Simulation summary

Compound; Symmetry; System; Theory; Remark; Result; experiment
Hf3TaCN3; Pmm2; -; optB88-vdW; doubtful: the k-mesh, or the interpolation on it, may be too coarse; D(E) averaged from about 0.2 eV below to about 0.2 eV above E_F 0.304 states/eV per atom; -
LaNdRh4Pt6; Immm; -; PBEsol+SOC; -; net spin moment 0.24 μ_B/atom; -
LiAg4Cl5; I4/m; -; GGA-PBEsol; -; lowest zone-center optical phonon frequency (negative if imaginary) 35.46 cm-1; -
Rb2CaThO4; P2/m; +3.6% biaxial strain in the (010) plane; HSE06+BSE; -; refractive index at 589 nm including excitonic effects 1.963; -
Al2SeSBr2; P-1; on the lattice of Al2SeSCl2; HSE06+D3; -; lowest zone-center optical phonon frequency (negative if imaginary) 43.46 cm-1; -
Nb3Mo3Pt2; R32; -; GGA-PBEsol; -; "mass density 12.38 g/cm3; average nearest-neighbor distance 2.592 Å; cell length a 7.124 Å; c lattice constant 8.763 Å; mean Nb-site bond distance (CN = 14) 2.936 Å"; -
Zr2AgGa; Fm-3m; -; r²SCAN; -; volume 19.4 Å³/atom; -
KPdS6Br; P312; -; GGA-PBEsol; -; volume 25.7 Å³/atom; -
L12 TaRh3; Pm-3m; -; PET-OMAD-S (machine-learned potential); -; lowest zone-center optical phonon frequency (negative if imaginary) 132.8 cm-1; -
ordered Mg0.5Cd0.5S0.5Te0.5; P3m1; +1% uniaxial strain along [0001], other dimensions held; optPBE-vdW; -; lowest zone-center optical phonon frequency (negative if imaginary) 40.18 cm-1; -
ordered Mg0.25Cd0.25Zn0.5Te0.25Se0.75; Cm; +0.75% shear strain between [010] and [001]; GGA-PBEsol; -; "strain energy 0.096 meV atom⁻¹; shear stress τ 0.157 GPa"; -
MgPbF6; R-3; -; HSE; -; calculated lowest direct bandgap 5.590 eV; -
zinc blende ZnSe; -; +2.25% uniaxial strain along [110]; r²SCAN; -; "mass density 5.226 g/cm3; average nearest-neighbor distance 2.455 Å; smallest first-neighbour distance of selenium 2.455 Å; maximum distance from Se to its first-shell neighbors 2.468 Å; mean transverse strain ε_trans -0.660 %"; unstrained ZnSe (zincblende, F-43m): density = 5.27 g/cm³
VP4; C2/m; -; GGA-PBEsol; without LO-TO splitting; top zone-centre optical mode 498 cm-1; -
TiGe3C4; P3m1; -; HISS; -; calculated lowest direct bandgap 2.751 eV; -
Sc2Te3; R-3c; -; HSE; -; calculated energy gap 1.04 eV; -
WFe5; P-62m; on the lattice of WNi5; GGA-PBEsol; without LO-TO splitting; top zone-centre optical mode 287 cm-1; -
Os2Se5; C2/m; -; TM; doubtful; D(E) averaged from about 0.2 eV below to about 0.2 eV above E_F 0.420 states/eV per atom; -
TaNb2C2; R-3m; -; GGA-PBEsol; -; bulk modulus 266 GPa; -
YAu2In2; I4/mmm; -; PET-OMat-S (machine-learned potential); doubtful: the cell is unstable against strain in DFT; bulk modulus 84 GPa; -
Ni4ZnSb; C2/m; -; optB86b-vdW; doubtful: it includes the strain energy of another functional's geometry; formation energy per atom -0.10 eV/atom; -
ordered In0.75Al0.25P0.5As0.5; P3m1; -3% uniaxial strain along [1-100]; HSE; -; "cell length a 4.076 Å; c lattice constant 13.77 Å; mass density 4.791 g/cm3; average nearest-neighbor distance 2.513 Å; smallest first-neighbour distance of phosphorus 2.446 Å; maximum distance from P to its first-shell neighbors 2.570 Å"; -
In3Al2N2P3; R3m; +1.2% uniaxial strain along [1-100]; r²SCAN; -; "cell length a 3.821 Å; c lattice constant 46.37 Å; mass density 4.450 g/cm3; average nearest-neighbor distance 2.216 Å; smallest first-neighbour distance of aluminum 1.870 Å; maximum distance from Al to its first-shell neighbors 2.348 Å"; -
hexagonal delafossite YCuO2; -; +0.5% biaxial strain in the (0001) plane; AM05; -; "strain energy 0.455 meV atom⁻¹; mean in-plane normal stress in the tension-positive convention 0.946 GPa"; -